{"compound": "Mo(110)-(2×1)-O (θ = 1/2, 3-fold hollow sites)", "system": "C atom (bonded to H and 2 C; one of 5 alike) of intact adsorbed aniline, surface coverage 0.89 nm⁻²", "method": "r²SCAN+rVV10", "d(C–H) [Å]": 1.08, "interatomic distance between bonded C atoms [Å]": 1.39, "height z (z = 0 at the top heavy atom of the adsorbate-free surface) [Å]": 3.1}
{"compound": "2×1-reconstructed Si(100) slab with both atoms of every dimer singly H-terminated", "system": "C atom (bonded to 2 H, and to 2 Si of the surface) of intact adsorbed CH2, surface coverage 0.85 nm⁻²", "method": "r²SCAN+rVV10", "remark": "at best metastable, as a reacted form is lower; a bond of the surface opens", "d(C–H) [Å]": 1.09, "d(C–Si_surf) [Å]": 1.93, "height z (z = 0 at the top heavy atom of the adsorbate-free surface) [Å]": 0.6}
{"compound": "pristine NiAl(110)", "system": "C atom (bonded to 3 H and N) of intact adsorbed MeNH2, surface coverage 1.08 nm⁻²", "method": "r²SCAN+rVV10", "d(C–H) [Å]": 1.09, "d(C–N) [Å]": 1.48, "height z (z = 0 at the top heavy atom of the adsorbate-free surface) [Å]": 3.1}
{"compound": "a-HfO₂ with F coverage of 6.7 nm⁻²", "system": "C atom (bonded to H, N and C; one of 2 alike) of intact adsorbed pyridine, surface coverage 0.84 nm⁻²", "method": "r²SCAN+rVV10", "remark": "one small patch, and a learned potential made the glass; the surface is metastable, as it has a lower form", "d(C–H) [Å]": 1.08, "d(C–N) [Å]": 1.34, "interatomic distance between bonded C atoms [Å]": 1.39, "height z (z = 0 at the top heavy atom of the adsorbate-free surface) [Å]": -1.2}
{"compound": "SiO₂(101) (α-cristobalite, single SiOH: 4.9 nm⁻²)", "system": "C atom (in C11H13Hf; bonded to H, 2 C and Hf; one of 10 alike) of the adsorbed product of the step O-H* + HfCp2Me2 → O-Hf(C5H5)2Me* + CH4, surface coverage 0.61 nm⁻²", "method": "r²SCAN+rVV10", "remark": "the product may have lower forms", "d(C–H) [Å]": 1.08, "interatomic distance between bonded C atoms [Å]": 1.41, "d(C–Hf) [Å]": 2.52, "height z (z = 0 at the top heavy atom of the adsorbate-free surface) [Å]": 1.7}
{"compound": "adsorbate-free Cu (111) facet", "system": "C atom (bonded to 3 H and S) of intact adsorbed MeSO3H, surface coverage 1.14 nm⁻²", "method": "r²SCAN+rVV10", "d(C–H) [Å]": 1.09, "d(C–S) [Å]": 1.76, "height z (z = 0 at the top heavy atom of the adsorbate-free surface) [Å]": 3.5}
{"compound": "Ir(111)-(2×2)-O (θ = 1/4, fcc sites)", "system": "C atom (bonded to H, 2 C and Ir; one of 7 alike) of intact adsorbed (1,3-cyclohexadiene)(methylcyclopentadienyl)iridium, surface coverage 0.98 nm⁻²", "method": "r²SCAN+rVV10", "d(C–H) [Å]": 1.08, "length of the shortest carbon–carbon bond [Å]": 1.41, "maximum C–C bond length [Å]": 1.48, "d(C–Ir) [Å]": 2.20, "height z (z = 0 at the top heavy atom of the adsorbate-free surface) [Å]": 1.8}
{"compound": "clean Ge(100)-p(2×2) with buckled dimers", "system": "C atom (bonded to 3 H and C; one of 2 alike) of intact adsorbed iPrOH, surface coverage 0.78 nm⁻²", "method": "r²SCAN+rVV10", "d(C–H) [Å]": 1.09, "interatomic distance between bonded C atoms [Å]": 1.51, "height z (z = 0 at the top heavy atom of the adsorbate-free surface) [Å]": 1.9}